Calculated properties

underdense amorphous InGaZnO4 of density 5.53 g/cm³, Zn atom (bonded to 4 O; 2.44 Å from the defect) at an O vacancy holding one H (charge +1; as H on metal; the missing O was bonded to 1 Ga and 2 Zn; nearest metals Ga at 1.7 Å, Zn at 1.8 Å, Zn at 2.4 Å, Zn at 3.3 Å and Zn at 3.4 Å); HSE06 on r²SCAN geometries (remark: such values missed their lab check; a learned potential made the glass); ⁶⁷Zn C_Q: 27.8 MHz
amorphous In-Ga-Zn-O (In:Ga:Zn = 1:1:4), Zn atom (neighbours O at 1.87, 1.97 and 1.97 Å; H at 1.68 Å; nearest metal In at 2.66 Å; 1.68 Å from the defect) at interstitial H (charge -1; as H on metal; nearest metals Zn at 1.7 Å, In at 1.8 Å, Zn at 2.6 Å, Ga at 3.2 Å and Zn at 3.2 Å); DFT-r2SCAN (remark: such values missed their lab check; a learned potential made the glass; usually not the lowest form at this charge); ⁶⁷Zn C_Q: -19.7 MHz; electric field gradient asymmetry parameter: 0.59
amorphous In-Ga-Zn-O (In:Ga:Zn = 1:3:6), Zn atom (bonded to 4 O at 1.92 to 2.07 Å), defect-free quenched configuration #4; DFT-r2SCAN (remark: such values missed their lab check; a learned potential made the glass); ⁶⁷Zn C_Q: 18.9 MHz; electric field gradient asymmetry parameter: 0.79
amorphous In-Ga-Zn-O (In:Ga:Zn = 2:1:3), Zn atom (bonded to 3 O and 1 H; to 4 O without the defect; 1.74 Å from the defect) at an O vacancy holding two H (charge 0; as two H on metals; the missing O was bonded to 1 In, 1 Ga and 2 Zn; nearest metals Ga at 1.9 Å, Zn at 2.1 Å, Zn at 2.1 Å, In at 2.4 Å and Zn at 3.3 Å); LAK on r²SCAN geometries (remark: such values missed their lab check; a learned potential made the glass); ⁶⁷Zn C_Q: 21.2 MHz
In-Zn-O in the amorphous phase (In:Zn at. ratio 1:3), Zn atom (bonded to 4 O; 2.22 Å from the defect) at interstitial H (charge -1; as a hydroxyl; nearest metals Zn at 2.2 Å, In at 2.4 Å, Zn at 2.5 Å, In at 2.6 Å and Zn at 2.6 Å); DFT-r2SCAN (remark: such values missed their lab check; a learned potential made the glass; it may ionize in a larger cell; metals trap two of the electrons, and in HSE06 such forms are almost never as stable as charge +1; includes a lasting rearrangement of the glass); ⁶⁷Zn C_Q: -14.3 MHz; electric field gradient asymmetry parameter: 0.50
amorphous In-Zn oxide (In:Zn = 1:5), Zn atom (neighbours O at 1.86, 1.93 and 1.96 Å; nearest metal Zn at 2.85 Å; 3.99 Å from the defect) at interstitial H (charge +1; as a hydroxyl; nearest metals Zn at 2.3 Å, Zn at 2.4 Å, Zn at 2.4 Å, Zn at 2.5 Å and Zn at 2.9 Å); LAK on r²SCAN geometries (remark: such values missed their lab check; a learned potential made the glass; includes a lasting rearrangement of the glass); ⁶⁷Zn C_Q: 51.2 MHz; electric field gradient asymmetry parameter: 0.39
amorphous In-Ga-Zn-O (In:Ga:Zn = 5:1:6), Zn atom (bonded to 4 O; 3.95 Å from the defect) at an O vacancy (charge 0; the missing O was bonded to 2 In, 1 Ga and 1 Zn; nearest metals Ga at 1.6 Å, In at 1.8 Å, Zn at 2.3 Å, In at 2.7 Å and In at 3.5 Å); LAK on r²SCAN geometries (remark: such values missed their lab check; a learned potential made the glass); ⁶⁷Zn C_Q: -21.0 MHz
amorphous In-Ga-Zn oxide (In:Ga:Zn = 2:1:1), Zn atom (bonded to 4 O at 1.86 to 2.00 Å), defect-free, quenched sample 4; HSE06 on r²SCAN geometries (remark: such values missed their lab check; a learned potential made the glass); ⁶⁷Zn C_Q: -24.9 MHz
amorphous In-Ga-Zn-O (In:Ga:Zn = 1:1:2), Zn atom (bonded to 4 O at 1.92 to 2.05 Å), defect-free quenched configuration #6; HSE06 on r²SCAN geometries (remark: such values missed their lab check; a learned potential made the glass); ⁶⁷Zn C_Q: -22.6 MHz
amorphous In-Ga-Zn oxide (In:Ga:Zn = 1:3:2), Zn atom (bonded to 4 O; 3.51 Å from the defect) at interstitial H (charge -1; as H on metal; nearest metals Ga at 1.5 Å, Zn at 2.5 Å, In at 2.5 Å, Ga at 3.0 Å and Zn at 3.4 Å); DFT-r2SCAN (remark: such values missed their lab check; a learned potential made the glass; usually not the lowest form at this charge); ⁶⁷Zn C_Q: 23.9 MHz; electric field gradient asymmetry parameter: 0.26
In-Zn-O in the amorphous phase (In:Zn at. ratio 1:2), Zn atom (bonded to 4 O; 3.52 Å from the defect) at an O vacancy holding one H (charge +1; as H on metal; the missing O was bonded to 2 In and 2 Zn; nearest metals Zn at 2.0 Å, Zn at 2.1 Å, In at 2.1 Å, In at 2.4 Å and Zn at 3.4 Å); LAK on r²SCAN geometries (remark: such values missed their lab check; a learned potential made the glass); ⁶⁷Zn C_Q: -16.7 MHz
Ga-Zn-O in the amorphous phase (Ga:Zn at. ratio 2:1), Zn atom (bonded to 4 O; 4.00 Å from the defect) (the higher in coupling of 2 such) at an O vacancy (charge 0; the missing O was bonded to 3 Ga; nearest metals Ga at 1.4 Å, Ga at 1.6 Å, Ga at 2.3 Å, Ga at 3.4 Å and Zn at 3.4 Å); HSE06 on r²SCAN geometries (remark: such values missed their lab check; a learned potential made the glass); ⁶⁷Zn C_Q: -12.1 MHz
Ga-Zn-O in the amorphous phase (Ga:Zn at. ratio 1:2), Zn atom (bonded to 4 O; 2.49 Å from the defect) at interstitial H (charge -1; as a hydroxyl; nearest metals Zn at 2.5 Å, Zn at 2.7 Å, Zn at 2.8 Å, Ga at 2.9 Å and Ga at 3.0 Å); HSE06 on r²SCAN geometries (remark: such values missed their lab check; a learned potential made the glass; it may ionize in a larger cell; metals trap two of the electrons, and in HSE06 such forms are almost never as stable as charge +1); ⁶⁷Zn C_Q: 13.5 MHz